Computed values

When LiLaO2 in P4/mmm is calculated with MACE-MPA-0+D3(BJ) (machine-learned potential), the E_f is -2.95 eV atom⁻¹.